AlNi₂Si₃ [No. 224], Hᵢ; r²SCAN; relaxation volume of one H interstitial: 2.9 Å^3; total magnetic moment of the cell with one extra H atom relative to the pristine cell: 0.00 Bohr magnetons
PtTmAs [No. 187], (112̄2) slab; r²SCAN; work function: 4.10 eV
La2NS [P63/mmc]; r²SCAN; magnetic moment: 0.00 μB per atom
Cd₂Li₃SbO₆ [No. 70]; r²SCAN; formation energy per atom: -1.74 eV per atom
MoFe3Al2 [P-3m1]; r²SCAN; shear elastic modulus: 157 GPa; E: 384 GPa
HfSc₃N [No. 166]; r²SCAN; formation energy per atom: -0.86 eV per atom
Ga₃In₂Na₅O₁₀ [No. 12], Hᵢ; the study of a defect in HSE06 (with r²SCAN's lattice and size correction); donor level below the CBM (HSE06): 0.11 eV; HSE06 defect acceptor level above the VBM: 4.13 eV; deepest defect energy level above the VBM or below the CBM, whichever is closer (DFT-HSE06): 0.11 eV; HSE06 ΔE_form(H_i, q = +1) at the top of the valence band with the chemical potential taken from H₂ gas: -1.50 eV
AlAuTe₂ [No. 122]; r²SCAN; shear elastic modulus: 21 GPa; E: 55 GPa
Al₄In₆Cd₅S₂₀ [No. 82]; r²SCAN+rVV10; density ρ: 3.96 g/cm3; decomposition energy (negative if stable): 37 meV/atom; cohesive energy per atom: 3.75 eV per atom
ZnTiRuO6 [Cmmm]; r²SCAN; formation energy per atom: -1.82 eV per atom
Sn₂TaTi₂C₂ [No. 166]; r²SCAN; formation energy per atom: -0.62 eV per atom
TlBO₂ [No. 167]; r²SCAN; formation energy per atom: -1.93 eV per atom